DFT results

Task: estimate the r²SCAN result for Ta9Nb2 (C2/m).
Answer: bulk modulus K 197 GPa

Task: estimate the r²SCAN+U result for RbCrUO6 (P2_1/c).
Answer: bulk modulus K 40 GPa

Task: estimate the r²SCAN+rVV10 result for BaZnSn2F8 (P-1).
Answer: bulk modulus K 34 GPa

Task: estimate the r²SCAN result for BaNp(PO4)2 (C2/c).
Answer: bulk modulus K 78 GPa

Task: estimate the r²SCAN result for BaCdAs2O7 (P-1).
Answer: bulk modulus K 65 GPa

Task: estimate the r²SCAN result for Co2Ta9Se6 (P-62m).
Answer: bulk modulus K 117 GPa

Task: estimate the r²SCAN+U result for KMnCl3 (Pnma).
Answer: bulk modulus K 25 GPa

Q: What does r²SCAN give for Sr2AlSn2 (Ibam)?
A: The bulk modulus K is 35 GPa.

Task: estimate the r²SCAN+rVV10 result for gallium(III) telluride (P2_1/c).
Answer: bulk modulus K 19 GPa

Task: estimate the r²SCAN+U result for K2TiF5 (Pnma).
Answer: bulk modulus K 40 GPa

Q: What does r²SCAN give for Ca2InAlO5 (Cmc2_1)?
A: The bulk modulus K is 103 GPa.

Task: estimate the r²SCAN result for Y2IrPtIn4 (Amm2).
Answer: bulk modulus K 102 GPa

Task: estimate the r²SCAN result for Y2TeO6 (P2_12_12_1).
Answer: bulk modulus K 142 GPa

Task: estimate the r²SCAN result for HfCoIrZn (F-43m).
Answer: bulk modulus K 180 GPa

Task: estimate the r²SCAN result for Np2Pt2In (P4/mbm).
Answer: bulk modulus K 103 GPa

Q: What does r²SCAN give for BaMgAl3 (I-4m2)?
A: The bulk modulus K is 48 GPa.

Task: estimate the r²SCAN+rVV10 result for Cs2Be2S3 (C2/c).
Answer: bulk modulus K 19 GPa

Q: What does r²SCAN give for Hf3ZrBi2P2 (P3m1)?
A: The bulk modulus K is 118 GPa.

Q: What does r²SCAN give for LiHoSe2 (R-3m)?
A: The bulk modulus K is 45 GPa.

Q: What does r²SCAN give for Mg3Rh8B6 (Fmmm)?
A: The bulk modulus K is 181 GPa.

Q: What does r²SCAN give for Cs3Gd(PO4)2 (P2_1)?
A: The bulk modulus K is 40 GPa.

Task: estimate the r²SCAN result for Y6GeSe2S3 (C2/m).
Answer: bulk modulus K 86 GPa

Q: What does r²SCAN give for ZnHfN2 (I-42d)?
A: The bulk modulus K is 154 GPa.

Q: What does r²SCAN give for Y5AlSi2 (I4/mcm)?
A: The bulk modulus K is 59 GPa.

Q: What does r²SCAN give for Sc6IrGa5 (Cmmm)?
A: The bulk modulus K is 95 GPa.

Task: estimate the r²SCAN+U result for Bi2NiTiO6 (P21/c).
Answer: bulk modulus K 173 GPa

Task: estimate the r²SCAN result for Zn2Sn3O8 (C2/m).
Answer: bulk modulus K 138 GPa

Q: What does r²SCAN give for ThBe13 (Fm-3c)?
A: The bulk modulus K is 119 GPa.

Task: estimate the r²SCAN+rVV10 result for Sr3TeSe2 (P-3m1).
Answer: bulk modulus K 43 GPa

Task: estimate the r²SCAN result for calcium cyanamide (R-3m).
Answer: bulk modulus K 76 GPa

Q: What does r²SCAN+U give for Fe3TeO8 (P2)?
A: The bulk modulus K is 192 GPa.

Task: estimate the r²SCAN result for IrCu (P4/nmm).
Answer: bulk modulus K 240 GPa